Simulation summary

AgFe₂SbTe₄ (I4̄2m) was studied in LDA (remark: not the ground state), where its magnetization M equals 0.82 Bohr magnetons per atom.
Zr6MnSn2 (P-62m) (at 6 GPa) was studied in SOGGA11, where its near-Fermi-level density of states (DOS, window half-width ≈ 0.2 eV) equals 1.081 states/eV per atom.
Within rMS-RPBEl, DyPtSb (I4̄m2) (+1% [001] uniaxial strain) is found to have a near-Fermi-level density of states (DOS, window half-width ≈ 0.4 eV) of 1.346 states/eV per atom and a largest on-site spin moment of 4.645 μB.
Within HSE06, Pd₄AgGa (Cmmm) is found to have an enthalpy of formation of -0.42 eV per atom.
Gd₂Ag₂In (P4/mbm) was studied in LDA+U+SOC, where its magnetization M equals 2.94 Bohr magnetons per atom.
Within PBEsol, ScAg₅ (C2/m) ((010) in-plane biaxial strain of -1%) is found to have a near-Fermi-level density of states (DOS, window half-width ≈ 0.2 eV) of 0.447 states/eV per atom, an E_strained − E_unstrained of 0.761 meV per atom and an average in-plane stress (tensile positive) of -0.799 GPa.
Cr₄CoGaS₈ (F4̄3m) was studied in MACE-MPA-0 (machine-learned potential), where its compression modulus equals 60 GPa.
RuCuP (F4̄3m) (in the RuPtP lattice) was studied in PET-OMat-S (machine-learned potential), where its longitudinal wave speed cL in a polycrystal equals 5.087 km/s, its vt (polycrystal) equals 2.570 km/s and its Debye temperature from elastic wave velocities equals 350.4 K.